| crystal | space group | system | method | calculated VBM–CBM gap [eV] | lab value |
|---|---|---|---|---|---|
| scandium(III) selenide (Sc2Se3) | Fddd | (001) facet, 17.1 Å slab | HSE | 1.68 | bulk Sc2Se3 (Fddd): band gap = 2.13 eV |
| Ti2FePdSb2 | I-42d | - | GGA-PBEsol | 0.76 | - |
| Ru5Ni3 | C2/m | - | SOGGA11 | 0.00 | - |
| Ni2AuCuN | P4/mmm | - | DFT-LDA | 0.00 | - |
| Ga8N2As3PSb2 | C2 | - | HSE | 1.15 | - |
| Ni3Sn2Sb (100) | Cmcm | 11.8 Å slab | HSE | 0.00 | - |
| BaAgCrTe3 | P21/m | (001) surface, 9.5 Å film | WC | 0.00 | - |
| TaIr | - | (101) film, about 11 Å thick ({210} on the underlying cubic axes), with Rh for the outermost Ir | r²SCAN | 0.00 | - |
| Li2BeGe | Imm2 | - | HSEsol | 0.60 | - |
| ordered LaP0.2Sb0.8 (100) | I4/mmm | 9.0 Å slab | GGA-PBEsol | 0.00 | - |
| zinc oxide (ZnO) | Cm | - | MS0 | 0.98 | ZnO (wurtzite, P63mc): band gap = 3.2 eV |
| BaIr2 | P4332 | - | GGA-PBEsol | 0.00 | - |
| Ta3Ir2PdGaIn2 | Amm2 | - | GGA-PBEsol | 0.00 | - |
| Ir2B3 | P63/mmc | - | HSE12 | 0.00 | - |
| Ti3Nb2 (001) | I4/mmm | 21.8 Å slab | r2SCAN+D3(BJ) | 0.00 | - |
| Cd4HgSeTe4 | Imm2 | - | r²SCAN | 0.62 | - |